Compound & Symmetry & System & Functional & Remark & Formation energy [eV] \\
\hline
monoclinic Ta$_{4}$Nb$_{2}$TiC$_{7}$ & Cm, #8 & neutral point defect Ta$_\text{Nb}$ (site 2 of 2), relative to the pure elements, supercell of 42 atoms & DFT (LDA) & doubtful: it includes the strain energy of another functional's geometry & -0.26 \\
cubic ZrV$_{4}$Mo & F-43m, #216 & neutral point defect Va$_\text{V}$, relative to the pure elements, supercell of 24 atoms & DFT-r2SCAN & - & 2.49 \\
orthorhombic BaAg$_{2}$GeS$_{4}$ & I222, #23 & neutral point defect Ag$_\text{Ba}$, relative to the pure elements, supercell of 32 atoms & vdW-DF2 & doubtful: it includes the strain energy of another functional's geometry & 5.37 \\
monoclinic Ga$_{8}$P$_{3}$As$_{5}$ & Cm, #8 & neutral point defect V$_\text{As}$ (site 5 of 5), relative to the pure elements, supercell of 32 atoms & DFT-PBEsol & - & 2.91 \\
In4GaAlSb6 & P3m1 & neutral Sb vacancy (site 4 of 6), 36-atom cell, from the pure elements & DFT (LDA) & doubtful: it includes the strain energy of another functional's geometry & 2.84 \\
tetragonal CaPdGa$_{2}$Ge & I4mm, #107 & neutral point defect B$_\text{i}$, relative to the pure elements, supercell of 25 atoms & SevenNet-l3i5 (machine-learned potential) & - & 1.64 \\
RbAg3Se2 & C2/m & neutral Ag-on-Se antisite (site 1 of 2), 36-atom cell, from the pure elements & PET-OMAD-S+D3(BJ) (machine-learned potential) & - & 2.10 \\
Si8C7Ge & F-43m & neutral C interstitial, 64-atom cell, from the pure elements & DFT-PBEsol & - & 4.30 \\